{"formula": "SiO2 on Si(001) (model 3)", "case": "Si dangling bond (backed by three Si, a model of the Pb1 centre) with added F near the interface, 1.1 Å into the Si from interface 1", "xc": "r²SCAN", "remark": "one site in one model; the site was built around H, so may be tight; a lower structure may be missing; not checked against measurements", "binding energy (positive if bound) relative to interstitial F 8.1 Å into the Si (Fermi level at the VBM of Si) [eV]": 2.21, "binding energy (positive if bound) relative to interstitial F 8.1 Å into the Si (Fermi level at mid-gap of Si) [eV]": 2.59, "binding energy (positive if bound) relative to interstitial F 8.1 Å into the Si (Fermi level at the CBM of Si) [eV]": 2.77}
{"formula": "layered hexagonal (held flat) AlN with In on 33.3% of the cation sites", "case": "clamped to the wurtzite phase's (0001) plane at -2% biaxial strain, one quasi-random Al32In16N48 cell", "xc": "PBEsol", "remark": "not checked against measurements", "energy relative to the wurtzite film [meV per formula unit]": 624.0}
{"formula": "substrate-free TiO2 film (tetragonal rutile, P42/mnm) with (110) orientation and 4 layers of cations", "case": "2×1 cell, with 1 × (O replaced by 2 F) on each face per 38 Å² cell", "xc": "r²SCAN+rVV10", "remark": "not checked against measurements", "mean bond length in cation layer 1 (counted from the surface, mean of both faces) [Å]": 1.920, "mean bond length in cation layer 2 (counted from the surface, mean of both faces) [Å]": 1.947}
{"formula": "Cu(111)-supported Au5 cluster", "case": "lowest form found, unreacted with the surface", "xc": "PBEsol", "remark": "the same calculation in r2SCAN+rVV10 missed its lab check; a larger cell may hold a lower, longer shape", "binding energy per atom against isolated adatoms (positive if bound) [eV]": 0.21, "energy to detach one atom as an isolated adatom [eV]": 0.38, "energy per atom relative to the bulk metal [eV]": 0.20, "binding energy per atom against free atoms (positive if bound) [eV]": 3.54, "energy to split into adsorbed clusters of 3 and 2 atoms [eV]": 0.48}
{"formula": "hexagonal TaSi2", "sg": "P6222, hexagonal", "case": "solute Zn atoms, rich limits set by the pure elements or spontaneous vacancies, ignoring other compounds", "xc": "r²SCAN", "remark": "not checked against measurements", "equilibrium activation energy of diffusion as an interstitial, from its most stable site (Ta-rich) [eV]": 4.85, "equilibrium activation energy of diffusion as an interstitial, from its most stable site (Si-rich) [eV]": 4.16}
{"formula": "orthorhombic Al6Re", "sg": "Cmcm, orthorhombic", "case": "missing Al atom (VAl), the 8f Al site", "xc": "RPBE + defect scattering theory", "remark": "not checked against measurements; only the initial slope, as a whole at.% may add far less; may not be converged with the cell's size", "residual resistivity in the dilute limit (averaged over directions) [μΩ cm per at.%]": 38.3}
{"formula": "monoclinic HfO2", "sg": "P21/c, monoclinic", "case": "Ti interstitial (Ti_i), net spin 0 μB at charge +2 and 1 μB at charge +1", "xc": "r²SCAN", "remark": "the spin is unsure", "mass-weighted displacement ΔQ between the charge states (+2/+1) [amu^½ Å]": 1.89, "largest displacement of an atom between the charge states (+2/+1) [Å]": 0.14}
{"formula": "reaction Ru(EtCp)(dmpd)* → Ru(dmpd)* + (EtCp)* on Ru(0001) precovered with 3.8 NH per nm²", "case": "1.59 nm² cell, dmpd: 2,4-dimethylpentadienyl", "xc": "rev-vdW-DF2", "remark": "this method missed its lab check on clean surfaces' barriers; the saddle is mainly another motion than the bond's breaking", "activation barrier from the adsorbed reactant [eV]": 1.14}